DFT results

r²SCAN gives the (221) surface of YFe3Al2 (Cmmm) an electron work function of 3.8 eV.

r²SCAN predicts that intermetallic Co<sub>4</sub>Ga<sub>13</sub>(11-1) surface (No. 12) (spin-restricted) has an electron work function of 4.3 eV.

RPBE predicts that CuAu II(001) surface has an electron work function of 4.7 eV.

r2SCAN+D4 predicts that the (10-11) facet of joséite-A (Bi<sub>4</sub>TeS<sub>2</sub>) has an electron work function of 4.4 eV.

r²SCAN gives the tetragonal Pr2HoSi2 (100) surface (P4/mbm) an electron work function of 3.3 eV.

r²SCAN predicts that the (001) facet of NbWB (niobium tungsten boride) (No. 63) has an electron work function of 3.8 eV.

r²SCAN gives Zr<sub>2</sub>BN(110) surface (No. 123) an electron work function of 3.7 eV.

r²SCAN gives intermetallic NiCu<sub>8</sub>(0001) surface (No. 164) an electron work function of 4.9 eV.

r²SCAN gives the (041) surface of LuCoB4 (Pbam) (no spin) an electron work function of 4.2 eV.

r2SCAN+rVV10 gives the (001) facet of HfZr<sub>4</sub>N<sub>4</sub> (hafnium zirconium nitride) (No. 87) an electron work function of 2.9 eV.

r²SCAN predicts that the (100) facet of Ir<sub>4</sub>Zn<sub>3</sub>Si (iridium zinc silicide) (No. 139) has an electron work function of 5.0 eV.

r²SCAN predicts that the (11-2) surface of Fe4Rh3 (C2/m) has an electron work function of 4.7 eV.

r²SCAN predicts that intermetallic GdPdAl(112) surface (No. 62) has an electron work function of 3.7 eV.

r²SCAN gives intermetallic Dy<sub>5</sub>Tl<sub>3</sub>(0001) surface (No. 193) an electron work function of 3.1 eV.

r2SCAN+rVV10 gives the (10-1) surface of Sc6GeTe5 (C2/m) an electron work function of 3.5 eV.

r²SCAN predicts that the (10-1) facet of Sc<sub>2</sub>NbCrC<sub>3</sub> (scandium niobium chromium carbide) (No. 12) has an electron work function of 3.2 eV.